crystal	symmetry	method	remark	ΔE$_{mix}$ vs. R$\bar{3}$ Sn$_2$O$_3$ and R$\bar{3}$ Ge$_2$O$_3$ [meV per atom]
SnGe3O6	R3	MACE-MPA-0 (machine-learned potential)	doubtful: it includes the strain energy of another functional's geometry	59.84